Computed values

formula; system; theory; remark; result
methylated amorphous SiO2 with 2.8 Si-CH3/nm² and 1.4 OH/nm² (model of SiOCH); reaction O-H* + RuCp2 → O-Ru(C5H5)* + CpH (RuCp2 = bis(cyclopentadienyl)ruthenium), 1.45 nm² cell; rev-vdW-DF2//r2SCAN+rVV10; "r2SCAN+rVV10 missed its lab check on barriers; a lower path may exist; one patch of a glass that a learned potential made; the slab may have a lower form"; "activation energy Ea referenced to the adsorbed state 2.03 eV; transition-state energy relative to the separated reactants 1.37 eV"
H-passivated Si(001)-(2×1) with nonrebonded SB step edges; "reaction SiHCl3(g) + H* → SiHCl2* + HCl(g) (exchange with a surface group; the two bonds swap partners) at a surface Si atom at a step's edge, 4.73 nm² cell"; HSE06-D3(BJ)//r2SCAN+rVV10; not checked against measurements; "Ea (relative to the adsorbed state) 2.33 eV; transition-state energy relative to the separated reactants 1.88 eV; ΔE‡_rev (adsorbed products) 1.54 eV; effective energy barrier including the desorption step (largest climb from any state to any later state) 2.33 eV"